Within r2SCAN meta-GGA, Ti3Nb2Ru2 [R-3m] is found to have a magnetization M of 0.00 μB per atom. Within r²SCAN+rVV10, TlSbO3 [R3m, #160] is found to have a magnetization M of 0.00 μB per atom. half-Heusler HfIrSb [F-43m, #216] was studied in r2SCAN meta-GGA, where its magnetization M equals 0.00 μB per atom. ScSb3O6(PO4)2 [R-3m, #166] was studied in r²SCAN+rVV10, where its magnetization M equals 0.00 μB per atom. MgZr6O12 [R-3, #148] was studied in r2SCAN meta-GGA, where its magnetization M equals 0.10 μB per atom. Within r2SCAN meta-GGA, PtTi4Te8 [P3m1, #156] is found to have a magnetization M of 0.00 μB per atom. CaCoSi2 [Pbcm, #57] was studied in r2SCAN meta-GGA, where its magnetization M equals 0.00 μB per atom. Cu2GeI4 [P-3m1, #164] was studied in r2SCAN meta-GGA, where its magnetization M equals 0.00 μB per atom. Within r2SCAN meta-GGA, Li2VF6 [P2/m, #10] (remark: the magnetic order is undecided) is found to have a magnetization M of 0.11 μB per atom. Within r2SCAN meta-GGA, SrTa2Sb2O9 [R32] is found to have a magnetization M of 0.00 μB per atom. Ti3B4 [Immm] was studied in DFT (PBEsol), where its magnetization M equals 0.00 μB per atom. Ag8Sb6O19 [I23, #197] was studied in r2SCAN meta-GGA, where its magnetization M equals 0.00 μB per atom. CaCdIn(OH)S3 [R3m, #160] was studied in HSE06+D3, where its magnetization M equals 0.00 μB per atom. Within r2SCAN meta-GGA, HfNiH3 [Pnma, #62] is found to have a magnetization M of 0.00 μB per atom. TaNi5Te2 [I4/mmm] was studied in r²SCAN+D4, where its magnetization M equals 0.00 μB per atom. Within r2SCAN meta-GGA, CaFe2AsN [Cmcm] is found to have a magnetization M of 0.00 μB per atom. Y15Ga3TeS11 [P1, #1] was studied in r2SCAN meta-GGA, where its magnetization M equals 0.00 μB per atom. Within r2SCAN meta-GGA, Mg5Zn4O9 [Cmc2_1, #36] is found to have a magnetization M of 0.00 μB per atom. Within r²SCAN+rVV10, TaHS2 [P3m1] is found to have a magnetization M of 0.00 μB per atom. Within HSE06 hybrid DFT, K2Ta2MoTeO12 [C2, #5] is found to have a magnetization M of 0.00 μB per atom. Ba2Al9 [Cmcm] was studied in r2SCAN meta-GGA, where its magnetization M equals 0.00 μB per atom. CsTa4Te6 [P-1] was studied in r²SCAN+rVV10, where its magnetization M equals 0.00 μB per atom. Within HSE06 hybrid DFT, Y2SiO5 [P2_1/c, #14] is found to have a magnetization M of 0.00 μB per atom. VIr2N [R3m, #160] was studied in r2SCAN meta-GGA, where its magnetization M equals 0.00 μB per atom. Within r2SCAN meta-GGA, AgNb2Se4 [Cmcm, #63] (remark: the magnetic order is undecided) is found to have a magnetization M of 0.00 μB per atom. VRu2Ir [Cmcm, #63] was studied in r2SCAN meta-GGA, where its magnetization M equals 0.10 μB per atom. Within r²SCAN+D4, TiMoTe4 [Pm, #6] is found to have a magnetization M of 0.00 μB per atom. Within r²SCANh, Heusler Ru2TaAl is found to have a magnetization M of 0.00 μB per atom. WB3 [P6_3/mmc, #194] was studied in r2SCAN meta-GGA, where its magnetization M equals 0.00 μB per atom. Within r2SCAN meta-GGA, Y5Ge4 [Cmce, #64] is found to have a magnetization M of 0.00 μB per atom. ScHfP2 [P4/nmm, #129] was studied in r²SCAN+rVV10, where its magnetization M equals 0.00 μB per atom. Within r2SCAN meta-GGA, Hf2TaNbC4 [I-4m2] is found to have a magnetization M of 0.00 μB per atom.